Simulation summary

compound  symmetry  case  functional  remark  result  expt.
a free-standing (111) film of 5 cation layers cut from cubic (fluorite, Fm-3m) CeO2  -  with 2 × (O added as a peroxide) on each face per 51 Å² cell  LDA on r²SCAN+rVV10 geometries  not checked against measurements  E_surf (mean of both faces, relative to the crystal and free O2 at 0 K) 0.9 J m⁻²; energy referenced to bulk c-fluorite (Fm-3m) and free O₂ at 0 K 302.6 meV per cation; surface peroxide formation energy E_f per extra O atom (bare slab reference, O₂ reservoir, negative if favorable) -0.109 eV; abs(E_vac(top face) − E_vac(bottom face)) 0.00 eV  -
isolated slab with 6 metal-atom layers built from bulk P42/nmc HfO₂ in the (001) orientation  -  reference cell for hkl: 3.6 × 3.6 × 5.2 Å, adsorbate loading per face: 4 H₂O per 25 Å²  PBEsol on r²SCAN+rVV10 geometries  the same calculation in r2SCAN+rVV10 missed its lab check; it may have no barrier to the lower form; only metastable  E_surf (mean of both faces, relative to the crystal and free H2O at 0 K) -1.0 J m⁻²  -
Pt  Fm-3m  (335) surface, unreconstructed, vicinal to (111)  GGA-PBEsol  not checked against measurements  E_surf 2.0 J m⁻²  Pt (Fm-3m): mean surface energy = 2.28 J/m² (polycrystal)
free-standing (110) film of 10 cation layers cut from zinc blende (F-43m) ZnO  -  Miller indices referred to a 4.5 × 4.5 × 4.5 Å cell, 2×2 surface cell, 3 HF adsorbed per 58 Å² cell on each surface  LDA on r²SCAN+rVV10 geometries  not checked against measurements  E_surf (mean of both faces, relative to the crystal and free HF at 0 K) -0.3 J m⁻²; energy relative to bulk wurtzite (P63mc) and isolated HF at 0 K -42.3 meV per cation; parent bulk energy referenced to wurtzite (P63mc) 13.2 meV per cation; average adsorption energy E_ads per HF molecule, referenced to the clean slab (negative if favourable) -1.828 eV  -
nickel(301) surface  Fm3̄m, no. 225  stepped surface with (100) terraces, unreconstructed  RPBE on rescaled PBEsol geometries  not checked against measurements  E_surf 2.1 J m⁻²  Ni (Fm-3m): mean surface energy = 1.9 J/m²
metallic rhodium  Fm3̄m, no. 225  (7 5 1̄) face, stepped surface with (110) terraces, unreconstructed  GGA-PBEsol  not checked against measurements  E_surf 3.0 J m⁻²  -
cobalt metal  P6₃/mmc, no. 194  (0 1 1̄ 10) face, stepped surface with (0001) terraces, unreconstructed  r²SCAN+rVV10 on rescaled PBEsol geometries  not checked against measurements  E_surf 2.8 J m⁻²  -
(001) slab in vacuum with 6 cation layers cleaved from bulk α-PbO₂-type TiO₂ (space group Pbcn)  -  Miller indices referred to a 4.5 × 5.5 × 4.9 Å cell, 2×1 surface cell, 3 H₂O adsorbed per 50 Å² cell on each surface  PBEsol on r²SCAN+rVV10 geometries  the same calculation in r2SCAN+rVV10 missed its lab check  E_surf (mean of both faces, relative to the crystal and free H2O at 0 K) 0.0 J m⁻²; average adsorption energy E_ads per H₂O molecule, referenced to the clean slab (negative if favourable) -1.286 eV  -
theta-Al₂O₃ (010) slab model (space group C2/m, 9 cation layers, no substrate)  -  hkl relative to a 11.8 Å × 2.9 Å × 5.6 Å cell, unpassivated  one-shot HSE06 on r²SCAN+rVV10 orbitals and geometries  not checked against measurements  E_surf (mean of both faces) 1.7 J m⁻²; energy referenced to corundum-structured α (R3̄c) bulk 427.9 meV per cation  -